Within B3LYP-D4/C-PCM, the second transition state in the aqueous cleavage of the Si-Si bond of Si(OH)3-SiH3 (a cluster model of silicon) by water (2 further explicit waters, in pure water, associative path; at this point: H transfer) is found to have a Si–Si distance to the leaving group of 2.367 Å and a magnitude of the unstable-mode frequency of 443 cm⁻¹.